1. AuPd2Mg3Gd2La in Amm2: r2SCAN meta-GGA plasma frequency 2.34 eV, rms Fermi velocity 2.62 ×10⁵ m/s, resistivity times mean free path 25.5 ×10⁻¹⁶ Ω m², lowest plasma frequency 2.07 eV, highest plasma frequency 2.56 eV, resistivity times mean free path along best axis 23.0 ×10⁻¹⁶ Ω m²
2. UGaNaO5 in C2/c: r2SCAN shifted to the HSE06 gap + SOC refractive index at 589 nm (along b) 1.94, refractive index at 589 nm (at 4° from a) 1.95, refractive index at 589 nm (nearly perpendicular to the ab plane) 1.99
3. Rb2GeBr4 in I4/mmm: r2SCAN+rVV10 hole mass (in the ab plane) 0.097 m_e
4. IrRh9Mn2 in P4/mmm: r2SCAN meta-GGA states at Fermi level with spin-orbit coupling 0.99 per eV per atom, cohesive energy with spin-orbit coupling 5.17 eV/atom